DFT results

| crystal | symmetry | case | method | result |
|---|---|---|---|---|
| orthorhombic Ru2WVO8 | Cmmm, orthorhombic | on the lattice of Hf2WVO8 | optB88-vdW | magnetic moment 0.00 μB per atom |
| trigonal CaTi2PAs | P3m1, trigonal | at 4 GPa | r2SCAN | N(E) within ~0.2 eV of EF 1.052 states/eV per atom |
| hexagonal TaMoS2Se2 | P-6m2, hexagonal | - | LDA | N(E) within ~0.2 eV of EF 0.447 states/eV per atom |
| orthorhombic InGa3SbAs3 | Pmm2, orthorhombic | - | PBE | ρ_calc 5.223 g/cc; mean nearest-neighbour distance 2.547 Å; a 4.209 Å; cell length b 8.503 Å; lattice parameter c 5.956 Å; mean Sb-site bond distance (CN = 4) 2.731 Å |